DFT results

trigonal Nb3Ta3CN2 [P3, no. 143] by PET-MAD-S 1.6 (machine-learned potential) → polycrystalline shear wave velocity 2.949 km/s, ΘD (elastic) 411.5 K
Co2Ni2AsP3 [Pmm2] by PBEsol → volume 12 A^3/atom
rhombohedral InSbSeTe2 [R3m, no. 160], Bi replacing Se (Bi(Se)), with 14.3% bismuth by PBE+D3(BJ) → a-axis lattice constant 4.201 Å, c 28.66 Å, average nearest-neighbor distance at the 3-coordinate dopant site 2.968 Å, relative change in volume per atom 0.793 %
Zn2Hg2S2TeSe [Pm] by PBE → theoretical density 6.242 g/cm^3, mean nearest-neighbour distance 2.469 Å, Se–neighbour distance averaged over the 4 closest atoms 2.566 Å, Te–neighbour distance averaged over the 4 closest atoms 2.701 Å